{"formula": "4H-SiC", "sg": "P63mc", "case": "vanadium (V, which isn't a vacancy) on Si's site next to a vacancy of C, 4H polytype, charge +2, spin 1/2, on the hexagonal site of C and the quasi-cubic site of Si, about Cs symmetry, nucleus: V with 3 C at 1.93 to 2.06 Å, part of the defect and with the most spin", "xc": "PBEsol on HSE06 geometries", "remark": "not checked against measurements", "vanadium-51 quadrupolar coupling C_Q [MHz]": 3.39}